PtTl2Bi2 [P4bm] by r2SCAN+rVV10 -> average volume per atom 27.3 Å3/atom
SrLaAlO4 [I4mm] by PBEsol, fully quasi-harmonic -> fully quasi-harmonic average linear thermal expansivity at 300 K using the PBEsol functional 11.5 ×10⁻⁶ K⁻¹ [measured: SrLaAlO4 (I4/mmm): linear thermal expansion coefficient = 10 10⁻⁶/K (single crystal)]
NaSnP [R3m] by r²SCAN -> average volume per atom 25.8 Å3/atom
BaHgS2 [R-3m] by r2SCAN+rVV10 with independent particles and HSE06's gap -> independent-particle electronic dielectric constant 3.92, Abbe's number 16.8, spread in the absorption edge across light polarizations 0.19 eV, linear absorption coefficient at a wavelength of 589 nm 0.00 per μm
Tl2CdBr8 [P-3] by r²SCAN -> effective hole mass mh* along the direction of largest mass 8.43 mₑ, vertical energy spacing from the valence band edge to the next band below 0.34 eV, closest approach in energy of the next band to the lowest conduction band in the vicinity of the CBM 0.62 eV, minimum splitting between the top two valence bands near the VBM 0.06 eV, electron effective mass averaged in the layer plane from r2SCAN 0.33 mₑ
potassium tetracyanopalladate(II) [C2/m] by HSE06 -> calculated smallest direct gap 5.68 eV, density 2.03 g/cm3, E_hull (compound itself excluded from the hull) 90 meV atom⁻¹
NaLaTiO4 [P4/nmm] by HSE06 -> calculated smallest direct gap 4.37 eV, density 4.93 g/cm3, E_hull (compound itself excluded from the hull) 16 meV atom⁻¹
ZrTiO4 [I-4m2] by r2SCAN with independent particles and G0W0's gap, at 315 nm -> birefringence Δn at 315 nm for a photon energy below the direct gap 0.247, refractive index n at 315 nm (below the direct band gap) 2.46
SrZnSnSe4 [Ama2] by r2SCAN+rVV10 -> E_hull (compound itself excluded from the hull) 12 meV atom⁻¹
AgCuGa2Se4 [I-4] by HSE06 -> calculated smallest direct gap 1.32 eV, density 5.51 g/cm3, E_hull (compound itself excluded from the hull) 10 meV atom⁻¹
alumotantite (aluminum tantalate) by HSE06 -> magnetic moment 0.00 Bohr magnetons per atom
NaLiY2O4 [C2] by PBEsol -> largest e33 over all crystal orientations 2.48 C/m2, dh 7.9 pC/N, maximum electromechanical coupling coefficient k_t² 11.0 %, minimum principal converse piezoelectric coefficient d with the field along the polar axis -2.7 pC/N, k²_max (thickness-shear mode) 31.1 %, max. clamped-film piezoelectric constant e31,f 3.03 C/m2